Within HSE06, Ba2CaRuFe2O9 (space group P-3m1) (remark: doubtful: it includes the strain energy of another functional's geometry) is found to have a formation energy referenced to the P-3m1 phases of Ba3RuFe2O9 and Ca3RuFe2O9 of 8.177 meV atom⁻¹.